Computed values

compound	space group	case	method	result	experiment
NbP2Ta	Imm2	+3% biaxial strain in the (100) plane	PET-OMat-S+D3(BJ) (machine-learned potential)	lowest ω_opt(Γ) (< 0 if imaginary) 157.7 cm-1	-
4H-SZn	-	-0.8% biaxial strain in the (10-10) plane	PBE+D4	electron effective mass 0.18 m_e	unstrained SZn (hexagonal (C6v)): electron mass = 0.28 m_e (single crystal)
AlCe2O6Ru	P4/mmm	-	GGA-PBEsol	volume 11.2 Å³ per atom	-
GaN3Y2	P3m1	-	GGA-PBEsol	elastic stiffness coefficient c13 107.9 GPa; elastic stiffness coefficient c33 130.3 GPa; elastic stiffness coefficient c44 48.17 GPa; ν (Hill average) 0.373; aggregate compressional wave velocity V_P 5.737 km s⁻¹; aggregate shear-wave velocity V_S 2.578 km s⁻¹	-